Cs$_{2}$F$_{5}$NbO (I4mm); r²SCAN shifted to the HSE06 gap; static refractive index n(0): 1.54; electronic dielectric constant: 2.36; real part of the complex refractive index at 589 nm: 1.55; zero-frequency electronic birefringence Δn(0): 0.089; birefringence (λ = 589 nm): 0.096; Abbe no.: 59
Na2Mn2Se3 (C2/c); r²SCAN shifted to the HSE06 gap; static refractive index n(0): 2.23; electronic dielectric constant: 4.95; real part of the complex refractive index at 589 nm: 2.37; zero-frequency electronic birefringence Δn(0): 0.055; birefringence (λ = 589 nm): 0.073; Abbe no.: 10
Mg$_{3}$P$_{8}$Si$_{6}$ (P4$_{3}$32); r²SCAN shifted to the HSE06 gap; static refractive index n(0): 2.86; electronic dielectric constant: 8.18; real part of the complex refractive index at 589 nm: 3.15; direct optical absorption onset E$_{onset}$ at 1 μm⁻¹: 2.73 eV; theoretical onset–gap separation (E$_{onset}$ − E$_{gap}$): 0.04 eV; direct optical absorption onset E$_{onset}$ at 10 μm⁻¹: 2.93 eV
InS (indium sulfide) (Pnnm); r²SCAN shifted to the HSE06 gap; static refractive index n(0): 2.74; electronic dielectric constant: 7.50; real part of the complex refractive index at 589 nm: 3.06; zero-frequency electronic birefringence Δn(0): 0.324; birefringence (λ = 589 nm): 0.576; direct optical absorption onset E$_{onset}$ at 1 μm⁻¹: 2.55 eV
C$_{4}$H$_{4}$N$_{8}$ (P2$_{1}$/c); r²SCAN+rVV10 shifted to the HSE06 gap; static refractive index n(0): 1.81; electronic dielectric constant: 3.29; real part of the complex refractive index at 589 nm: 1.87; zero-frequency electronic birefringence Δn(0): 0.364; birefringence (λ = 589 nm): 0.418; Abbe no.: 20
K$_{4}$ScNp$_{3}$S$_{8}$ (potassium scandium neptunium sulfide) (R$\bar{3}$m); r²SCAN+rVV10 shifted to the HSE06 gap; static refractive index n(0): 2.48; electronic dielectric constant: 6.17; real part of the complex refractive index at 589 nm: 2.87; zero-frequency electronic birefringence Δn(0): 0.502; birefringence (λ = 589 nm): 0.906; direct optical absorption onset E$_{onset}$ at 1 μm⁻¹: 1.28 eV
Cs$_{6}$PbS$_{4}$ (cesium lead sulfide) (P6$_{3}$mc); r²SCAN+rVV10 shifted to the HSE06 gap; static refractive index n(0): 2.07; electronic dielectric constant: 4.29; real part of the complex refractive index at 589 nm: 2.24; zero-frequency electronic birefringence Δn(0): 0.037; birefringence (λ = 589 nm): 0.090; direct optical absorption onset E$_{onset}$ at 1 μm⁻¹: 2.53 eV
Cs3PaSn2S6 (C2/m); r²SCAN+rVV10 shifted to the HSE06 gap; static refractive index n(0): 2.47; electronic dielectric constant: 6.08; real part of the complex refractive index at 589 nm: 2.67; zero-frequency electronic birefringence Δn(0): 0.266; birefringence (λ = 589 nm): 0.380; direct optical absorption onset E$_{onset}$ at 1 μm⁻¹: 2.62 eV
Li$_{3}$GaN$_{2}$ (lithium gallium nitride) (Ia$\bar{3}$); r²SCAN shifted to the HSE06 gap; static refractive index n(0): 2.12; electronic dielectric constant: 4.50; real part of the complex refractive index at 589 nm: 2.19; Abbe no.: 23; direct optical absorption onset E$_{onset}$ at 1 μm⁻¹: 3.77 eV; theoretical onset–gap separation (E$_{onset}$ − E$_{gap}$): 0.02 eV
AlWReO$_{8}$ (aluminum tungsten rhenium oxide) (P3m1); r²SCAN+rVV10 shifted to the HSE06 gap; static refractive index n(0): 1.93; electronic dielectric constant: 3.71; real part of the complex refractive index at 589 nm: 1.97; zero-frequency electronic birefringence Δn(0): 0.060; birefringence (λ = 589 nm): 0.065; Abbe no.: 30
Cs3KRe2O8 (C2/m); r²SCAN shifted to the HSE06 gap; static refractive index n(0): 1.78; electronic dielectric constant: 3.18; real part of the complex refractive index at 589 nm: 1.85; zero-frequency electronic birefringence Δn(0): 0.091; birefringence (λ = 589 nm): 0.125; direct optical absorption onset E$_{onset}$ at 1 μm⁻¹: 2.25 eV
AgWO$_{4}$ (silver tungsten oxide) (P2/c); r²SCAN shifted to the HSE06 gap; static refractive index n(0): 3.09; electronic dielectric constant: 9.55; real part of the complex refractive index at 589 nm: 2.04; zero-frequency electronic birefringence Δn(0): 0.856; birefringence (λ = 589 nm): 1.021; direct optical absorption onset E$_{onset}$ at 1 μm⁻¹: 1.50 eV
TiAlCa2O5 (No. 9); r²SCAN+U shifted to the HSE06 gap; static refractive index n(0): 1.92; electronic dielectric constant: 3.68; real part of the complex refractive index at 589 nm: 2.04; zero-frequency electronic birefringence Δn(0): 0.142; birefringence (λ = 589 nm): 0.264; direct optical absorption onset E$_{onset}$ at 1 μm⁻¹: 2.46 eV
Bi5O7Br (Cmce); r²SCAN+rVV10 shifted to the HSE06 gap; static refractive index n(0): 2.26; electronic dielectric constant: 5.09; real part of the complex refractive index at 589 nm: 2.34; zero-frequency electronic birefringence Δn(0): 0.029; birefringence (λ = 589 nm): 0.033; Abbe no.: 20
SrTiV2O8 (C2/m); r²SCAN shifted to the HSE06 gap; static refractive index n(0): 2.06; electronic dielectric constant: 4.23; real part of the complex refractive index at 589 nm: 2.13; zero-frequency electronic birefringence Δn(0): 0.036; birefringence (λ = 589 nm): 0.031; Abbe no.: 19
K$_{2}$AgPbF$_{8}$ (potassium silver lead fluoride) (P$\bar{1}$); r²SCAN shifted to the HSE06 gap; static refractive index n(0): 1.52; electronic dielectric constant: 2.31; real part of the complex refractive index at 589 nm: 1.54; zero-frequency electronic birefringence Δn(0): 0.131; birefringence (λ = 589 nm): 0.150; Abbe no.: 29
SrPbBr$_{4}$ (strontium lead bromide) (P2/m); r²SCAN+rVV10 shifted to the HSE06 gap; static refractive index n(0): 1.96; electronic dielectric constant: 3.85; real part of the complex refractive index at 589 nm: 2.03; zero-frequency electronic birefringence Δn(0): 0.079; birefringence (λ = 589 nm): 0.089; Abbe no.: 20
CdGeLi$_{2}$O$_{4}$ (Pmn2$_{1}$); r²SCAN shifted to the HSE06 gap; static refractive index n(0): 1.78; electronic dielectric constant: 3.16; real part of the complex refractive index at 589 nm: 1.81; zero-frequency electronic birefringence Δn(0): 0.018; birefringence (λ = 589 nm): 0.020; Abbe no.: 34
Gd$_{4}$N$_{2}$S$_{2}$Se (C2/m); r²SCAN shifted to the HSE06 gap; static refractive index n(0): 2.48; electronic dielectric constant: 6.13; real part of the complex refractive index at 589 nm: 2.64; zero-frequency electronic birefringence Δn(0): 0.043; birefringence (λ = 589 nm): 0.065; direct optical absorption onset E$_{onset}$ at 1 μm⁻¹: 3.09 eV
CsK$_{2}$NpO$_{5}$ (cesium potassium neptunium oxide) (Immm); r²SCAN shifted to the HSE06 gap; static refractive index n(0): 1.86; electronic dielectric constant: 3.45; real part of the complex refractive index at 589 nm: 1.91; zero-frequency electronic birefringence Δn(0): 0.034; birefringence (λ = 589 nm): 0.012; Abbe no.: 20
KNb(PO4)2 (C2/c); r²SCAN shifted to the HSE06 gap; static refractive index n(0): 1.79; electronic dielectric constant: 3.19; real part of the complex refractive index at 589 nm: 1.83; zero-frequency electronic birefringence Δn(0): 0.044; birefringence (λ = 589 nm): 0.054; Abbe no.: 22
K$_{3}$In$_{3}$OsO$_{8}$ (potassium indium osmium oxide) (R$\bar{3}$m); r²SCAN shifted to the HSE06 gap; static refractive index n(0): 1.97; electronic dielectric constant: 3.87; real part of the complex refractive index at 589 nm: 1.92; zero-frequency electronic birefringence Δn(0): 0.218; birefringence (λ = 589 nm): 0.398; direct optical absorption onset E$_{onset}$ at 1 μm⁻¹: 1.86 eV
Cs$_{4}$PuCl$_{7}$ (cesium plutonium chloride) (C2/m); r²SCAN+rVV10 shifted to the HSE06 gap; static refractive index n(0): 1.56; electronic dielectric constant: 2.44; real part of the complex refractive index at 589 nm: 1.58; zero-frequency electronic birefringence Δn(0): 0.013; birefringence (λ = 589 nm): 0.014; Abbe no.: 55
At$_{3}$PZn$_{3}$ (Pm); r²SCAN+rVV10 shifted to the HSE06 gap; static refractive index n(0): 2.53; electronic dielectric constant: 6.40; real part of the complex refractive index at 589 nm: 2.78; zero-frequency electronic birefringence Δn(0): 0.051; birefringence (λ = 589 nm): 0.064; direct optical absorption onset E$_{onset}$ at 1 μm⁻¹: 2.24 eV
Ag$_{5}$ScF$_{8}$ (silver scandium fluoride) (I$\bar{4}$); r²SCAN shifted to the HSE06 gap; static refractive index n(0): 1.83; electronic dielectric constant: 3.35; real part of the complex refractive index at 589 nm: 1.87; zero-frequency electronic birefringence Δn(0): 0.000; birefringence (λ = 589 nm): 0.004; direct optical absorption onset E$_{onset}$ at 1 μm⁻¹: 3.20 eV
BO$_{2}$SeY (Cmc2$_{1}$); r²SCAN shifted to the HSE06 gap; static refractive index n(0): 1.99; electronic dielectric constant: 3.96; real part of the complex refractive index at 589 nm: 2.07; zero-frequency electronic birefringence Δn(0): 0.257; birefringence (λ = 589 nm): 0.334; Abbe no.: 16
Rb$_{3}$NdV$_{2}$O$_{8}$ (rubidium neodymium vanadium oxide) (P$\bar{3}$m1); r²SCAN shifted to the HSE06 gap; static refractive index n(0): 1.82; electronic dielectric constant: 3.30; real part of the complex refractive index at 589 nm: 1.85; zero-frequency electronic birefringence Δn(0): 0.053; birefringence (λ = 589 nm): 0.056; Abbe no.: 30
KAlCr$_{2}$O$_{8}$ (potassium aluminum chromium oxide) (P$\bar{3}$m1); r²SCAN shifted to the HSE06 gap; static refractive index n(0): 1.99; electronic dielectric constant: 3.97; real part of the complex refractive index at 589 nm: 2.09; zero-frequency electronic birefringence Δn(0): 0.021; birefringence (λ = 589 nm): 0.014; Abbe no.: 14
ClLaNb$_{2}$O$_{6}$ (Pnma); r²SCAN shifted to the HSE06 gap; static refractive index n(0): 2.15; electronic dielectric constant: 4.64; real part of the complex refractive index at 589 nm: 2.22; zero-frequency electronic birefringence Δn(0): 0.048; birefringence (λ = 589 nm): 0.049; Abbe no.: 23
C$_{3}$H$_{7}$Br$_{2}$NO$_{2}$Pb (P2$_{1}$/c); r²SCAN shifted to the HSE06 gap+SOC; static refractive index n(0): 1.98; electronic dielectric constant: 3.90; real part of the complex refractive index at 589 nm: 2.11; zero-frequency electronic birefringence Δn(0): 0.194; birefringence (λ = 589 nm): 0.353; direct optical absorption onset E$_{onset}$ at 1 μm⁻¹: 2.68 eV
BiGaS$_{3}$ (bismuth gallium sulfide) (Ama2); r²SCAN shifted to the HSE06 gap+SOC; static refractive index n(0): 2.80; electronic dielectric constant: 7.82; real part of the complex refractive index at 589 nm: 3.24; zero-frequency electronic birefringence Δn(0): 0.072; birefringence (λ = 589 nm): 0.132; direct optical absorption onset E$_{onset}$ at 1 μm⁻¹: 2.24 eV
Fe$_{2}$O$_{24}$P$_{6}$Ti$_{3}$V (P1); r²SCAN+U shifted to the HSE06 gap; static refractive index n(0): 1.87; electronic dielectric constant: 3.50; real part of the complex refractive index at 589 nm: 1.79; zero-frequency electronic birefringence Δn(0): 0.177; birefringence (λ = 589 nm): 0.129; direct optical absorption onset E$_{onset}$ at 1 μm⁻¹: 1.58 eV